Computed values

PBEsol at r²SCAN's lattice predicts that a complex of silicon replacing indium and oxygen replacing phosphorus in indium(III) phosphide (InP) (Cs-symmetric defect, net charge +2) (remark: the defect has a further local mode, which wasn't calculated) has a length of the Si–O bond at the defect center in a supercell of 64 lattice sites with single-k-point sampling of 1.633 Å. PBEsol at r²SCAN's lattice predicts that Si on Hf's site next to interstitial Cu in monoclinic HfO2 (P21/c) (charge +2, C1 symmetry) has a shortest Si–O bond length at the defect of 1.673 Å.